compound, symmetry, method, density of states N(E) averaged over approximately EF ± 0.2 eV [states/eV per atom]
Ti2VWN2, P4mm, HSE06, 0.418